Simulation summary

When Ta2MoIr3 in Pmc21 is calculated with MS1, the mean density of states in a window of roughly ±0.4 eV centred on E_F is 0.577 states/eV per atom.

When Ga on the Mo site in scheelite-type strontium molybdate(VI) (sublattice concentration 1/4) is calculated with GGA-PBEsol, the net spin magnetisation per cell is 3 μB and the largest atomic spin magnetic moment is 0.529 μB.